DFT results

- surface step SiCl$_3$OC(CH$_3$)(CHC(CH$_3$)(O))* → SiCl$_2$OC(CH$_3$)(CHC(CH$_3$)(O))* + Cl* on the Co/Si-terminated CoSi$_2$(110) surface: rev-vdW-DF2 (remark: DFT didn't follow the whole path) stretched Si-Cl bond length in the TS geometry (bond breaking) 2.09 Å, absolute value of the transition-state imaginary frequency, frozen slab 106 cm⁻¹, net QTAIM charge on the adsorbate in the transition state -1.75 e, ZPE correction to the forward barrier -0.02 eV
- SiH$_3$Cl(ads) → SiH$_3$(ads) + Cl(ads) on TiSi$_2$(111) (C54 phase, Si termination, F precoverage 15.4 nm⁻²), simulation cell of 1.36 nm² in the surface plane: rev-vdW-DF2 (remark: the layer has a lower arrangement that the search missed; the barrier may be too high, as the path starts above the reactants' lowest state; the surface itself rearranges; counts from the reactant's rearranged layer; the top may be too high, as its layer is in a higher form than the reactant's; may include a further rebuilding of the surface) stretched Si-Cl bond length in the TS geometry (bond breaking) 2.56 Å, absolute value of the transition-state imaginary frequency, frozen slab 165 cm⁻¹, net QTAIM charge on the adsorbate in the transition state -0.14 e, ZPE correction to the forward barrier 0.00 eV
- cleavage of Si$_2$Cl$_6$* into SiCl$_2$SiCl$_3$* + Cl* on a tetragonal MoSi$_2$(112) slab terminated by Si and pre-covered by 3.2 N(CH$_3$)$_2$ per nm², simulation cell of 1.24 nm² in the surface plane: rev-vdW-DF2 (remark: the barrier may be too low, as DFT didn't follow the whole path) stretched Si-Cl bond length in the TS geometry (bond breaking) 2.69 Å, absolute value of the transition-state imaginary frequency, frozen slab 63 cm⁻¹, net QTAIM charge on the adsorbate in the transition state -0.79 e, ZPE correction to the forward barrier -0.05 eV
- SiCl$_4$* → SiCl$_3$* + Cl* on Ni/Si-terminated NiSi(111) with 0.6 iPr-dad per nm², 1.54 nm² cell, iPr-dad: 1,4-diisopropyl-1,4-diazabutadiene: rev-vdW-DF2 (remark: the saddle is mainly another motion than the bond's breaking) stretched Si-Cl bond length in the TS geometry (bond breaking) 2.09 Å, absolute value of the transition-state imaginary frequency, frozen slab 98 cm⁻¹, net QTAIM charge on the adsorbate in the transition state -0.32 e, ZPE correction to the forward barrier -0.03 eV
- the reaction SiHCl3* → SiHCl2* + Cl* on Co/Si-terminated CoSi(100) precovered with 8.5 Cl per nm², 1.17 nm² cell: rev-vdW-DF2 (remark: the saddle has no imaginary mode on a rigid slab; the layer rearranges into a higher form than its reference, and a lower one may exist) stretched Si-Cl bond length in the TS geometry (bond breaking) 3.09 Å, net QTAIM charge on the adsorbate in the transition state -0.21 e, ZPE correction to the forward barrier -0.05 eV